First-principles data

compound & symmetry & system & theory & remark & result \\
\hline
triclinic Ga2MgO3Se & P1, no. 1 & - & PBEsol & - & enthalpy of formation -1.73 eV per atom \\
Nb5W & Cmmm & - & r2SCAN & - & theoretical Eg 0.00 eV \\
hexagonal AgNiNb & P6_3/mmc, no. 194 & - & r2SCAN-L & - & density of states N(E) averaged over approximately EF ± 0.2 eV 0.922 states/eV per atom \\
tetragonal Li2ScSb & P4/mmm, no. 123 & - & r2SCAN & - & enthalpy of formation -0.62 eV per atom \\
tetragonal Au3Ti2Mg & P4/mmm, no. 123 & - & mBEEF & - & enthalpy of formation -0.63 eV per atom \\
KGaBr3 & C2/m & - & PET-OMat-S (machine-learned potential) & without LO-TO splitting & highest-frequency Γ mode without LO–TO splitting 296 cm-1 \\
tetragonal SnAg2BeS4 & I-4, no. 82 & - & r2SCAN & - & lowest optical phonon frequency at Γ (imaginary shown as negative) 36.05 cm-1; orientationally averaged electronic relative permittivity εr,∞ 6.662; directionally averaged long-wavelength refractive index 2.581 \\
tetragonal InHCl & I4/mmm, no. 139 & at 2 GPa & HISS & without LO-TO splitting & highest-frequency Γ mode without LO–TO splitting 4415 cm-1 \\
cubic RuV2Ti & F-43m, no. 216 & - & mBEEF & - & enthalpy of formation -0.33 eV per atom \\
tetragonal ordered In0.5Ga0.5BN2 & I-42m, no. 121 & - & PET-OMat-S (machine-learned potential) & - & lowest optical phonon frequency at Γ (imaginary shown as negative) 194.0 cm-1 \\
orthorhombic AlZnY2 & Imm2, no. 44 & - & SCAN & doubtful: it includes the strain energy of another functional's geometry & enthalpy of formation -0.39 eV per atom \\
monoclinic Ag2AuPt3Pd4La2 & Pm, no. 6 & - & PET-MAD-S 1.6 (machine-learned potential) & - & average volume per atom 18.9 Å3/atom \\